{"formula": "ZnNbF6", "sg": "R-3", "xc": "PET-MAD-S 1.6 (machine-learned potential)", "minimum optical phonon frequency ω_min at the Γ point (imaginary modes negative) [cm-1]": 118.7}
{"formula": "tetragonal TaMn5Al4", "sg": "P4/mmm", "xc": "MACE-MPA-0 (machine-learned potential)", "minimum optical phonon frequency ω_min at the Γ point (imaginary modes negative) [cm-1]": 77.97}
{"formula": "CdHg2S3", "sg": "Cc", "xc": "PBEsol", "minimum optical phonon frequency ω_min at the Γ point (imaginary modes negative) [cm-1]": 24.94}
{"formula": "trigonal FeCo3Pd2", "sg": "P-3m1", "xc": "EAM (force field)", "minimum optical phonon frequency ω_min at the Γ point (imaginary modes negative) [cm-1]": 55.06}
{"formula": "tetragonal Ba2Ag3Se2S2", "sg": "I4/mmm", "xc": "SevenNet-l3i5 (machine-learned potential)", "minimum optical phonon frequency ω_min at the Γ point (imaginary modes negative) [cm-1]": -39.93}
{"formula": "orthorhombic FeCoNi", "sg": "Pnma", "xc": "PBEsol", "minimum optical phonon frequency ω_min at the Γ point (imaginary modes negative) [cm-1]": 111.8}
{"formula": "CrPd2Au6", "sg": "C2/m", "xc": "PET-OMat-S (machine-learned potential)", "remark": "not the ground state", "minimum optical phonon frequency ω_min at the Γ point (imaginary modes negative) [cm-1]": 68.66}
{"formula": "trigonal AuCu2Sn3", "sg": "P-3m1", "xc": "PET-MAD-S 1.6 (machine-learned potential)", "minimum optical phonon frequency ω_min at the Γ point (imaginary modes negative) [cm-1]": 36.29}
{"formula": "monoclinic Ag2SiSe3", "sg": "P2_1/c", "xc": "PBEsol", "minimum optical phonon frequency ω_min at the Γ point (imaginary modes negative) [cm-1]": 29.66}
{"formula": "tetragonal RhAuCu2", "sg": "P4/mmm", "xc": "PBEsol", "minimum optical phonon frequency ω_min at the Γ point (imaginary modes negative) [cm-1]": 88.86}
{"formula": "rhombohedral Mg4Au2Sn", "sg": "R-3m", "xc": "PET-MAD-S 1.6 (machine-learned potential)", "minimum optical phonon frequency ω_min at the Γ point (imaginary modes negative) [cm-1]": 51.65}
{"formula": "rhombohedral NbNi3", "sg": "R-3m", "xc": "PET-OMat-S (machine-learned potential)", "minimum optical phonon frequency ω_min at the Γ point (imaginary modes negative) [cm-1]": 98.75}
{"formula": "trigonal MgCd2HgTe4", "sg": "P3m1", "xc": "PBEsol", "minimum optical phonon frequency ω_min at the Γ point (imaginary modes negative) [cm-1]": 19.48}
{"formula": "orthorhombic ZrAsS", "sg": "Immm", "xc": "LDA", "minimum optical phonon frequency ω_min at the Γ point (imaginary modes negative) [cm-1]": 113.6}
{"formula": "monoclinic Ba3Zn4Ge2", "sg": "C2/m", "xc": "PBEsol", "minimum optical phonon frequency ω_min at the Γ point (imaginary modes negative) [cm-1]": 51.79}
{"formula": "rhombohedral In4PSb3", "sg": "R3m", "xc": "PBEsol", "minimum optical phonon frequency ω_min at the Γ point (imaginary modes negative) [cm-1]": 27.99}
{"formula": "hexagonal NbRuCo", "sg": "P6_3/mmc", "xc": "PBEsol", "minimum optical phonon frequency ω_min at the Γ point (imaginary modes negative) [cm-1]": 123.0}
{"formula": "tetragonal Sc5AuAl4", "sg": "P4/mmm", "xc": "PET-OMAD-S (machine-learned potential)", "minimum optical phonon frequency ω_min at the Γ point (imaginary modes negative) [cm-1]": 66.96}
{"formula": "monoclinic Zr6C5O", "sg": "C2/m", "xc": "PBEsol", "minimum optical phonon frequency ω_min at the Γ point (imaginary modes negative) [cm-1]": 174.9}
{"formula": "tetragonal BaRuRhP2", "sg": "I-4m2", "xc": "PET-MAD-S 1.6 (machine-learned potential)", "minimum optical phonon frequency ω_min at the Γ point (imaginary modes negative) [cm-1]": 71.63}
{"formula": "tetragonal Sc5Co4Pd", "sg": "P4/mmm", "xc": "PBEsol", "minimum optical phonon frequency ω_min at the Γ point (imaginary modes negative) [cm-1]": 57.75}
{"formula": "hexagonal Zr2PdAl3", "sg": "P6_3/mmc", "xc": "PET-OMat-S (machine-learned potential)", "minimum optical phonon frequency ω_min at the Γ point (imaginary modes negative) [cm-1]": 99.61}
{"formula": "monoclinic MoGaO3", "sg": "C2/c", "xc": "PET-OMat-S (machine-learned potential)", "remark": "not the ground state", "minimum optical phonon frequency ω_min at the Γ point (imaginary modes negative) [cm-1]": 87.43}
{"formula": "orthorhombic Sr2BeP2", "sg": "Cmc2_1", "xc": "PBEsol", "minimum optical phonon frequency ω_min at the Γ point (imaginary modes negative) [cm-1]": 76.75}
{"formula": "orthorhombic TiTaNi2Si2", "sg": "Amm2", "xc": "PET-OMat-S (machine-learned potential)", "minimum optical phonon frequency ω_min at the Γ point (imaginary modes negative) [cm-1]": 109.6}
{"formula": "hexagonal NaFeH3", "sg": "P6_3/mmc", "xc": "PET-OMat-S (machine-learned potential)", "minimum optical phonon frequency ω_min at the Γ point (imaginary modes negative) [cm-1]": 50.59}
{"formula": "orthorhombic Ba2AuSe", "sg": "Pmmn", "xc": "PET-OMat-S (machine-learned potential)", "minimum optical phonon frequency ω_min at the Γ point (imaginary modes negative) [cm-1]": 34.42}
{"formula": "tetragonal Zn5S2SeTe2", "sg": "I-4m2", "xc": "MACE-MPA-0 (machine-learned potential)", "minimum optical phonon frequency ω_min at the Γ point (imaginary modes negative) [cm-1]": 36.33}
{"formula": "hexagonal Ni5Al", "sg": "P-62m", "xc": "EAM (force field)", "minimum optical phonon frequency ω_min at the Γ point (imaginary modes negative) [cm-1]": 146.4}
{"formula": "orthorhombic CrPdAs", "sg": "Pnma", "xc": "PBEsol", "minimum optical phonon frequency ω_min at the Γ point (imaginary modes negative) [cm-1]": 51.21}
{"formula": "TaW4Mo5", "sg": "P4/mmm", "xc": "EAM (force field)", "minimum optical phonon frequency ω_min at the Γ point (imaginary modes negative) [cm-1]": 59.46}
{"formula": "orthorhombic RbAlS2", "sg": "Ama2", "xc": "SevenNet-0+D3(BJ) (machine-learned potential)", "minimum optical phonon frequency ω_min at the Γ point (imaginary modes negative) [cm-1]": 38.19}